DFT results

Al-substituted Pbca HfO$_2$ (antipolar orthorhombic), Al/(all cations) = 6.25%, compensating O vacancy site fraction = 1.56%, clamped to the polar phase's (111) plane at +1% biaxial strain, in its own lowest orientation, one quasi-random Hf30Al2O63 cell | r2SCAN+rVV10 | effective coordination number of aluminum: 5.3 | average length of bonds to Al: 1.942 Å | effective coordination number of hafnium: 6.7 | average length of bonds to Hf: 2.132 Å | effective coordination number of oxygen: 3.4 | average length of bonds to O: 2.118 Å
AlN (wurtzite), Ca content 12.5% and Zr content 12.5% of cation sites, stress-free, one quasi-random Al36Ca6Zr6N48 cell | r2SCAN+rVV10 | effective coordination number of aluminum: 3.9 | average length of bonds to Al: 1.906 Å | effective coordination number of zirconium: 4.0 | average length of bonds to Zr: 2.070 Å | effective coordination number of calcium: 4.0 | average length of bonds to Ca: 2.265 Å
12.5 cat.% Al-doped monoclinic (P21/c) HfO$_2$ with charge-compensating vacancies on 3.12% of the oxygen sites and the dopants filling consecutive cation planes perpendicular to the c axis of the polar phase, stress-free, Hf28Al4O62 cell | r2SCAN+rVV10 | effective coordination number of aluminum: 4.8 | average length of bonds to Al: 1.871 Å | effective coordination number of hafnium: 6.4 | average length of bonds to Hf: 2.111 Å | effective coordination number of oxygen: 3.2 | average length of bonds to O: 2.075 Å
aluminum and tantalum co-doped ZrO$_2$, monoclinic P21/c polymorph, 3.12% and 3.12% of cation sites respectively, stress-free, one quasi-random Zr30AlTaO64 cell | r2SCAN+rVV10 | effective coordination number of aluminum: 5.6 | average length of bonds to Al: 1.967 Å | effective coordination number of zirconium: 6.7 | average length of bonds to Zr: 2.138 Å | effective coordination number of tantalum: 6.5 | average length of bonds to Ta: 2.040 Å
AlN with 41.7% cation-site In doping in the layered-hexagonal (h-BN-type) phase, layers held planar, stress-free, one quasi-random Al28In20N48 cell | r2SCAN+rVV10 | effective coordination number of aluminum: 4.1 | average length of bonds to Al: 1.960 Å | effective coordination number of indium: 4.4 | average length of bonds to In: 2.162 Å | effective coordination number of nitrogen: 4.0 | average length of bonds to N: 2.023 Å
AlN with 4.17% cation-site Y doping in the layered-hexagonal (h-BN-type) phase, layers held planar, stress-free, one quasi-random Al46Y2N48 cell | r2SCAN+rVV10 | effective coordination number of aluminum: 4.6 | average length of bonds to Al: 1.951 Å | effective coordination number of yttrium: 4.9 | average length of bonds to Y: 2.183 Å | effective coordination number of nitrogen: 4.6 | average length of bonds to N: 1.955 Å
rock salt Al0.75Sc0.25N with P on 8.33% of the anion sites, stress-free, one quasi-random Al36Sc12P4N44 cell | r2SCAN+rVV10 | effective coordination number of aluminum: 5.0 | average length of bonds to Al: 2.031 Å | effective coordination number of scandium: 5.5 | average length of bonds to Sc: 2.195 Å | effective coordination number of nitrogen: 5.2 | average length of bonds to N: 2.057 Å
AlN (wurtzite), Mg content 8.33% and Zr content 8.33% of cation sites, (0001) film at +3% biaxial strain, one quasi-random Al40Mg4Zr4N48 cell | r2SCAN+rVV10 | effective coordination number of aluminum: 3.9 | average length of bonds to Al: 1.921 Å | effective coordination number of magnesium: 4.0 | average length of bonds to Mg: 2.091 Å | effective coordination number of zirconium: 4.1 | average length of bonds to Zr: 2.085 Å
Al$_{0.75}$Sc$_{0.25}$N (wurtzite), In content 8.33% of cation sites, stress-free, one quasi-random Al32Sc12In4N48 cell | r2SCAN+rVV10 | effective coordination number of aluminum: 4.0 | average length of bonds to Al: 1.906 Å | effective coordination number of indium: 4.0 | average length of bonds to In: 2.122 Å | effective coordination number of scandium: 4.0 | average length of bonds to Sc: 2.078 Å
Al$_{0.75}$Sc$_{0.25}$N (wurtzite), La content 8.33% of cation sites, (0001) film at -1% biaxial strain, one quasi-random Al32Sc12La4N48 cell | r2SCAN+rVV10 | effective coordination number of aluminum: 4.0 | average length of bonds to Al: 1.905 Å | effective coordination number of lanthanum: 4.0 | average length of bonds to La: 2.314 Å | effective coordination number of scandium: 3.9 | average length of bonds to Sc: 2.084 Å
zinc blende AlN co-doped with 25% Ca and 12.5% V on the cation sites, stress-free, one quasi-random Al30Ca12V6N48 cell | r2SCAN+rVV10 | effective coordination number of aluminum: 3.8 | average length of bonds to Al: 1.900 Å | effective coordination number of vanadium: 3.6 | average length of bonds to V: 1.814 Å | effective coordination number of calcium: 3.9 | average length of bonds to Ca: 2.286 Å
Hf$_{0.5}$Zr$_{0.5}$O$_2$:Al (Pca2₁, 6.25% cation-site substitution, 1.56% of O sites vacant for charge balance), (001) film at -1% biaxial strain, one quasi-random Hf15Zr15Al2O63 cell | r2SCAN+rVV10 | effective coordination number of aluminum: 5.1 | average length of bonds to Al: 1.907 Å | effective coordination number of hafnium: 6.7 | average length of bonds to Hf: 2.121 Å | effective coordination number of zirconium: 6.6 | average length of bonds to Zr: 2.129 Å
Hf-doped wurtzite Al$_{0.75}$Sc$_{0.25}$N with Hf on 6.25% of cation sites and charge-compensating vacancies on 2.08% of cation sites, (0001) film at +1% biaxial strain, one quasi-random Al32Sc12Hf3N48 cell | r2SCAN+rVV10 | effective coordination number of aluminum: 4.0 | average length of bonds to Al: 1.909 Å | effective coordination number of scandium: 4.1 | average length of bonds to Sc: 2.098 Å | effective coordination number of hafnium: 4.5 | average length of bonds to Hf: 2.093 Å
wurtzite AlN with Gd on 33.3% of the cation sites, (0001) film at +3% biaxial strain, one quasi-random Al32Gd16N48 cell | r2SCAN+rVV10 | effective coordination number of aluminum: 3.9 | average length of bonds to Al: 1.945 Å | effective coordination number of gadolinium: 4.2 | average length of bonds to Gd: 2.291 Å | effective coordination number of nitrogen: 3.3 | average length of bonds to N: 1.992 Å
AlN (wurtzite), Mg content 16.7% and Ti content 16.7% of cation sites, (0001) film at +1% biaxial strain, one quasi-random Al32Mg8Ti8N48 cell | r2SCAN+rVV10 | effective coordination number of aluminum: 3.9 | average length of bonds to Al: 1.901 Å | effective coordination number of magnesium: 3.9 | average length of bonds to Mg: 2.059 Å | effective coordination number of titanium: 3.9 | average length of bonds to Ti: 1.926 Å
rutile TiO$_2$ with 1 Al_Ti and 1 H_i per 16-f.u. cell, lowest arrangement found, stress-free, space group P1 | r2SCAN+rVV10 (remark: not checked against measurements; the rutile cell can't hold a distortion that may lower it) | Al effective coordination number: 6 | maximum Al displacement from the ideal position: 0.02 Å | maximum O displacement from the ideal position: 0.19 Å | mean H–X distance (X = bonded atom): 0.978 Å | shortest H–ligand distance: 0.978 Å | H effective coordination number: 1
Al$_{0.67}$Sc$_{0.33}$N with 16.7% cation-site Ga doping in the layered-hexagonal (h-BN-type) phase, layers held planar, stress-free, one quasi-random Al24Sc16Ga8N48 cell | r2SCAN+rVV10 | effective coordination number of aluminum: 4.4 | average length of bonds to Al: 1.973 Å | effective coordination number of scandium: 4.8 | average length of bonds to Sc: 2.113 Å | effective coordination number of gallium: 4.5 | average length of bonds to Ga: 2.016 Å
Ga-doped rocksalt Al$_{0.83}$Sc$_{0.17}$N with 8.33% of the cation sites substituted, stress-free, one quasi-random Al36Sc8Ga4N48 cell | r2SCAN+rVV10 | effective coordination number of aluminum: 5.9 | average length of bonds to Al: 2.047 Å | effective coordination number of scandium: 5.9 | average length of bonds to Sc: 2.144 Å | effective coordination number of gallium: 5.9 | average length of bonds to Ga: 2.086 Å
AlN (wurtzite), La content 33.3% of cation sites, (0001) film at +3% biaxial strain, one quasi-random Al32La16N48 cell | r2SCAN+rVV10 | effective coordination number of aluminum: 3.8 | average length of bonds to Al: 1.945 Å | effective coordination number of lanthanum: 4.1 | average length of bonds to La: 2.398 Å | effective coordination number of nitrogen: 3.0 | average length of bonds to N: 1.973 Å